Computed values

Compound & System & Functional & Remark & Nearest-neighbor Cr-Te distance (charge state 0) [Å] & Cr dopant offset from the lattice site at q = 0 [Å] & Nearest-neighbor Cr-Te distance (charge state -1) [Å] & Cr dopant offset from the lattice site at q = -1 [Å] & Nearest-neighbor Cr-Te distance (charge state -2) [Å] & Cr dopant offset from the lattice site at q = -2 [Å] \\
\hline
2H-molybdenum(IV) telluride & Cr at the Mo position (CrMo) & DD-RSH-CAM & this charge state isn't settled & 2.70 & 0.07 & 2.70 & 0.09 & 2.70 & 0.16 \\